## ScY2AlGaN5 (space group Cm, No. 8)
HSE06 results
theoretical minimum vertical band gap: 3.429 eV
direction-averaged hole mass mh (harmonic mean): 1.826 m₀

## HgInBr4 (space group P-1, No. 2), on the lattice of HgGaBr4
r2SCAN+rVV10 results
theoretical minimum vertical band gap: 2.758 eV

## Ga4Al4TeSe7 (space group P3m1, No. 156), -1.5% biaxial strain in the (0001) plane
r2SCAN+D3(BJ) results
theoretical minimum vertical band gap: 1.513 eV

## C4Cl6Ge2O4Ru (space group P21/c, No. 14), at 2 GPa
HSE06+D3 results
theoretical minimum vertical band gap: 4.421 eV

## foordite (tin niobate), -1.2% uniaxial strain along [100]
PBEsol results
theoretical minimum vertical band gap: 1.767 eV

## ordered PbSe0.75Te0.25, 2D slab
PBEsol results
theoretical minimum vertical band gap: 1.025 eV

## CH3F (space group P21/c), at 4 GPa
evGW0@r2SCAN results
remark: doubtful: the cells may differ in a second way, such as a distortion that only some of them made, so their differences needn't come from the stated change
theoretical minimum vertical band gap: 11.87 eV

## 8H-silicon carbide, -2.4% biaxial strain in the (11-20) plane, other dimensions held
DD-PBE0 results
theoretical minimum vertical band gap: 3.805 eV
observed: unstrained SiC (3C, F-43m): smallest direct gap 6.0 eV (298 K)